DFT results

| Compound | Symmetry | Case | Functional | Remark | Average DOS within approximately ±0.4 eV of the Fermi level [states/eV per atom] |
|---|---|---|---|---|---|
| tetragonal BiGa$_3$ | P4mm, no. 99 | - | PBEsol | doubtful | 0.454 |
| cubic Ba$_4$Pd$_3$ | I-43d, no. 220 | neutral barium interstitial (Ba$_\text{i}$), 28-atom cell | r2SCAN+SOC | - | 0.606 |